Simulation summary

Task: estimate the r2SCAN meta-GGA result for ZnHgO2 [No. 15] (biaxially strained by -4.5% in the (001) plane, cell otherwise fixed).
Answer: average nearest-neighbor distance ⟨dNN⟩ 1.987 Å, shortest Hg–X distance (X in the first shell) 1.971 Å and longest Hg bond length in the first coordination shell 1.971 Å

Q: What does HSE06 hybrid DFT give for HgCd2Te3 [No. 31] (lattice parameters set to PbCd2Te3 values)?
A: The average nearest-neighbor distance ⟨dNN⟩ is 2.794 Å and the mean Hg-site bond distance (CN = 4) is 3.055 Å.

Task: estimate the r2SCAN meta-GGA result for TiNi3Li2 [No. 123] (lattice parameters set to TiNi3Zn2 values).
Answer: average nearest-neighbor distance ⟨dNN⟩ 2.496 Å and mean Li-site bond distance (CN = 12) 2.602 Å

Q: What does HSE06 hybrid DFT give for PbZn3S2Se2 [No. 6] (lattice parameters set to HgZn3S2Se2 values)?
A: The average nearest-neighbor distance ⟨dNN⟩ is 2.372 Å and the mean Pb-site bond distance (CN = 4) is 2.767 Å.